{"compound": "MoW₂GeSi₅", "space_group": "Cm", "system": "[010] axis strained uniaxially by -1%", "method": "GGA-PBE", "volume [Å³/atom]": 14}
{"compound": "calcite-type zinc carbonate", "method": "GGA-PBE", "hole mass (harmonic mean over directions) [m_e]": 1.742}
{"compound": "GeZr₂TiO₈", "space_group": "P-4m2", "method": "GGA-PBEsol", "calculated band gap [eV]": 1.1}
{"compound": "MgCdZn₂O₄ (magnesium cadmium zinc oxide)", "space_group": "Cm", "method": "GGA-PBE", "shortest distance from Cd to its first shell of neighbours [Å]": 2.172, "longest distance from Cd to its first shell of neighbours [Å]": 2.204}